crystal	symmetry	functional	photon energy at which the direct absorption coefficient reaches 1 μm⁻¹ [eV]	calculated energy difference ΔE (absorption onset minus band gap) [eV]	photon energy at which the direct absorption coefficient reaches 10 μm⁻¹ [eV]	α_dir(589 nm) [per μm]	theoretical maximum power conversion efficiency of a 0.5 μm thick solar cell from direct absorption [%]
NH4Cu(HSeO3)2Cl	Pnma	r2SCAN shifted to the HSE06 gap	4.06	0.04	4.25	0.00	0.0
monoclinic NaSbP2S6	P2_1	r2SCAN shifted to the HSE06 gap	3.25	0.21	3.50	0.00	2.5
monoclinic AgTiF6	C2/m	r2SCAN+rVV10 shifted to the HSE06 gap	3.14	0.03	3.35	0.00	2.9
trigonal TlVSbCl6	P312	r2SCAN+U+rVV10 shifted to the HSE06 gap	3.09	0.09	3.71	0.00	3.5